First-principles data

HSE06 ΔSCF on r²SCAN+rVV10 geometries gives a C atom (bonded to 2 H and 2 C; one of 2 alike) of intact adsorbed BuOH on hydroxylated monoclinic ZrO2(-111) surface (4.5 bridging OH/nm²) (θ = 0.75 nm⁻²) (remark: its lab check passed, but had no case like this; a bond of the surface opens) a C 1s core ionization energy (relative to the vacuum level of the surface with no adsorbate, calibrated using one experimental peak) of 289.98 eV.
r²SCAN ΔSCF on r²SCAN+rVV10 geometries predicts that a C atom (in C2H5S; bonded to 3 H and C) of reacted EtSH (split into C2H5S (on Si) and H (on Si)) on clean Si(111)(2×2), adatom–rest-atom model (θ = 0.65 nm⁻²) (remark: its lab check passed, but had no case like this; the real surface's full reconstruction is left out; other products may be lower) has a C 1s core ionization energy (relative to the vacuum level of the surface with no adsorbate, calibrated using one experimental peak) of 289.46 eV.
HSE06 ΔSCF on r²SCAN+rVV10 geometries gives a C atom (in a molecule with no bond to the surface; bonded to 2 H, O and C; one of 3 alike) of intact adsorbed Sb(OEt)3 on (101) face of alpha-cristobalite SiO2 carrying 4.9 hydroxyls per square nanometre as single silanols (θ = 0.61 nm⁻²) (remark: its lab check passed, but had no case like this; less sure, as electrons probably drifted into a level that the hole pulls down) a C 1s core ionization energy (relative to the vacuum level of the surface with no adsorbate, calibrated using one experimental peak) of 291.89 eV.
RPBE ΔSCF on r²SCAN+rVV10 geometries predicts that a C atom (in CH2; bonded to 2 H, and to 3 Cu of the surface) of the adsorbed product of the step Me* → CH2* + H* (earlier: Me is adsorbed alone) on bare Cu(111) (coverage 1.14 per nm²) (remark: the product may have lower forms) has a C 1s BE (vs. EF, one-point calibration to experiment) of 282.71 eV.
HSE06 ΔSCF on r²SCAN+rVV10 geometries gives a C atom (in C8H26N4Zr; bonded to 3 H and N; one of 8 alike) of reacted Zr(NMe2)4 (turned into C8H26N4Zr (with H2 from the slab, on O)) on hydroxylated monoclinic HfO2(001), with 7.6 bridging OH per nm² (coverage 0.95 per nm²) (remark: its lab check passed, but had no case like this; other products may be lower) a C 1s core ionization energy (relative to the vacuum level of the surface with no adsorbate, calibrated using one experimental peak) of 291.34 eV.
RPBE ΔSCF on r²SCAN+rVV10 geometries gives a C atom (in C12H29N3Ta; bonded to 3 H and C; one of 7 alike) of the adsorbed product of the step Ta(NtBu)(NEt2)3 → Ta(NtBu)(NEt2)2* + NEt2* on clean (100)-oriented TiN surface (θ = 0.86 nm⁻²) (remark: its lab check passed, but had no case like this; the product may have lower forms; the hole is probably overscreened in this small cell) a C 1s BE (vs. EF, one-point calibration to experiment) of 285.73 eV.
HSE06 ΔSCF on r²SCAN+rVV10 geometries gives a C atom (bonded to 2 C and O, and to O of the surface) of intact adsorbed acetylacetone (enol) on bare a-Al2O3 (θ = 0.90 nm⁻²) (remark: one small patch, and a learned potential made the glass; at best metastable, as a reacted form is lower) a C 1s core ionization energy (relative to the vacuum level of the surface with no adsorbate, calibrated using one experimental peak) of 294.38 eV.
RPBE ΔSCF on r²SCAN+rVV10 geometries predicts that a C atom (in C2H6In; bonded to 3 H and In; one of 2 alike) of the adsorbed product of the step InMe3 → InMe2* + Me* on pristine Co(0001) (θ = 1.19 nm⁻²) (remark: its lab check passed, but had no case like this; the product may have lower forms) has a C 1s BE (vs. EF, one-point calibration to experiment) of 283.04 eV.
RPBE ΔSCF on r²SCAN+rVV10 geometries predicts that a C atom (in CO; bonded to O, and to 3 W of the surface) of the adsorbed product of the step Ni(CO)4 → Ni(CO)3* + CO* on bare W(110) (coverage 0.88 per nm²) (remark: its lab check passed, but had no case like this; the product may have lower forms) has a C 1s BE (vs. EF, one-point calibration to experiment) of 284.79 eV.
HSE06 ΔSCF on r²SCAN+rVV10 geometries predicts that a C atom (bonded to 2 H and C, and to N of the surface) of intact adsorbed C2H4 on clean (10-10)-oriented GaN surface (θ = 1.01 nm⁻²) (remark: its lab check passed, but had no case like this) has a C 1s core ionization energy (relative to the vacuum level of the surface with no adsorbate, calibrated using one experimental peak) of 290.24 eV.
HSE06 ΔSCF on r²SCAN+rVV10 geometries predicts that a C atom (bonded to O and Co, and to N of the surface; one of 2 alike) of intact adsorbed dicobalt hexacarbonyl tert-butylacetylene on bare (0001)-oriented β-Si3N4 surface (θ = 0.67 nm⁻²) (remark: its lab check passed, but had no case like this; the surface is metastable, as it has a lower form; partly dissociated, with a bond stretched by over 18%; at best metastable, as a reacted form is lower; a bond of the surface opens; less sure, as electrons probably drifted into a level that the hole pulls down) has a C 1s core ionization energy (relative to the vacuum level of the surface with no adsorbate, calibrated using one experimental peak) of 292.31 eV.
r²SCAN ΔSCF on r²SCAN+rVV10 geometries predicts that a C atom (bonded to 3 H and N; one of 3 alike) of intact adsorbed AlH3(NMe3) on Ru(0001), with a full layer of H in fcc hollows (coverage 0.99 per nm²) (remark: its lab check passed, but had no case like this; the hole is probably overscreened in this small cell; a charge-transfer final state, so the main line may lie higher) has a C 1s BE (vs. EF, one-point calibration to experiment) of 287.08 eV.